DFT results

formula & symmetry & functional & result \\
\hline
CoNi4Zn2Si8 & I-4m2 & r2SCAN & heat of formation -0.4 eV per atom \\
Li$_2$In$_2$AlGe$_2$As & Imm2, no. 44 & Meep, on r2SCAN with the gap of HSE06 & wire grid polariser extinction ratio (ER) at 365 nm 66.3 dB; optical transmittance of the wire grid at a wavelength of 365 nm 57 % \\